First-principles data

Within PBEsol, Reuss's bound at 300 K, ScZr [C2/m] is found to have a Reuss-averaged bulk modulus at 300 K (PBEsol) of 76 GPa.

HfPt₂ [I4/mmm] was studied in r²SCAN, from the optical spectrum, where its free-carrier plasma frequency ω_p equals 4.84 eV.

Ba₂ThPoO₆ [R3̄] was studied in r2SCAN, where its volume equals 17.7 Å³/atom.

Zr₂Se [P6₃/mmc] was studied in r²SCAN+D4, where its magnetic moment per atom equals 0.00 μ_B/atom.

Within r²SCAN, harmonic, WTeO₆ [R3̄] (element: Te) is found to have a r2SCAN frequency of the lowest optical mode at Γ (negative values denote imaginary frequencies) of 182 1/cm, a highest q = 0 phonon frequency from the analytic part of the r2SCAN dynamical matrix of 974 1/cm, a DFT (r2SCAN) frequency of the lowest-lying period-doubling lattice mode (imaginary taken as negative) of 70 1/cm, a largest imaginary phonon frequency (r2SCAN, given as negative, 0 if none) of 0 1/cm, an upper limit of the r2SCAN phonon spectrum of 983 1/cm and a centre of gravity of the r²SCAN vibrational density of states of 409 1/cm.

LiYCu₂Al₂ [Cmmm] was studied in r2SCAN, where its magnetic moment per atom equals 0.00 μ_B/atom.

Within r²SCAN+rVV10, In2MoS2 [P3m1] is found to have a plasma frequency anisotropy (ω_p,max − ω_p,min) of 6.16 eV.

Na₂PdH₃ [Immm] was studied in linear response in PBEsol, where its total EPC strength equals 0.44.

Within phonons alone in r²SCAN, at 300 K, Si₇As [P4̄3m] is found to have an electronic mean free path ℓ at T = 300 K calculated with r²SCAN of 7.3 nm.

ordered ScCr₂In₀.₅Ga₀.₅ [R3̄m] was studied in r²SCAN+rVV10, where its electron effective mass m* equals 0.77 m0.

Within r2SCAN, ZnSnS₂ [Pbca] is found to have a D_calc of 4.17 g cm⁻³ and a cohesive energy per atom of 3.35 eV atom⁻¹.

Within HSE06, ZnAlAsSe [R3m] is found to have a calculated band gap of 2.36 eV.